the reaction SiBr3I* → SiBr2I* + Br* on Mo/Si-terminated tetragonal MoSi2(110) / rev-vdW-DF2 (remark: the barrier may be too low, as DFT didn't follow the whole path) / TS Si···Br distance (bond cleavage): 3.84 Å / absolute value of the transition-state imaginary frequency, frozen slab: 29 cm-1 / q_Bader(ads) at the TS: -0.86 e / ZPE difference between transition state and initial state: 0.00 eV